Simulation summary

According to SevenNet-l3i5 (machine-learned potential), hexagonal Hf2 S1 (P63/mmc) (+1.2% uniaxial strain along [11-20]) has an energy relative to the unstrained cell of 1.064 meV/atom and a uniaxial stress, positive in tension of 1.457 GPa.
At the SCAN+rVV10 level, Ca4Pt (Pm-3m) shows a density of states within about 0.2 eV of the Fermi level of 0.623 states/eV per atom.
According to DFT (r2SCAN), hexagonal Br1 Cl2 Na1 (P63/mmc) has a formation energy of -1.12 eV/atom.
At the DFT (r2SCAN) level, hexagonal Co5 Ti1 (P-62m) (remark: doubtful) shows a formation energy of -0.04 eV/atom.